First-principles data

Ta2N3F [#12] was studied in r2SCAN (remark: without LO-TO splitting), where its highest optical phonon frequency at Γ equals 922 1/cm.

Within r2SCAN, TlAlCr2O8 [#12] (remark: without LO-TO splitting) is found to have a highest optical phonon frequency at Γ of 1033 1/cm.

Bi2Hg5Si4F36 [#147] was studied in r2SCAN (remark: without LO-TO splitting), where its highest optical phonon frequency at Γ equals 825 1/cm.

TaO(AsO4) [Pca21] was studied in r2SCAN (remark: without LO-TO splitting), where its highest optical phonon frequency at Γ equals 1058 1/cm.

Pb2OS [P4/nmm] was studied in HSE06+D3 (remark: without LO-TO splitting), where its highest optical phonon frequency at Γ equals 448 1/cm.